Simulation summary

formula, symmetry, system, method, substitution energy [eV]
ScRuGa3, "Pm-3m, #221", "Ga-site Cd (14-fold site), 1-in-18 replacement", r2SCAN+D3(BJ)-ATM, 0.24